Computed values

## Pt3Si (C2/m), Ag substituting for Pt (site 2 of 3), 1 in 24
optPBE-vdW results
remark: doubtful: it includes the strain energy of another functional's geometry
substitution energy: 0.93 eV

## tetragonal VYGe (No. 129), (100) facet, 3.9 Å film
DFT (r2SCAN) results
work function: 3.10 eV

## HfTi2TaN4 (P3m1), Zr substituting for Ta (site 1 of 2), 25% Zr
r²SCAN+D3(BJ) results
density of states within about 0.4 eV of the Fermi level: 0.348 states/eV per atom

## hexagonal SnTi3
r²SCAN-L results
density of states within about 0.4 eV of the Fermi level: 1.213 states/eV per atom